Crystal	Space group	System	Method	Remark	Square-wire resistivity at 295 K and 5 nm linewidth [μΩ·cm]	Square-wire resistivity at 295 K and 10 nm linewidth [μΩ·cm]	Square-wire resistivity at 295 K and 20 nm linewidth [μΩ·cm]
YCoSi2 (yttrium cobalt silicide)	Cmcm	(001) single crystal, transport along [100], fully diffuse surface scattering (p = 0)	r2SCAN + a Boltzmann size-effect model	not checked against measurements; its bulk resistivity comes from a calculation that missed its lab check	40.5	29.9	24.7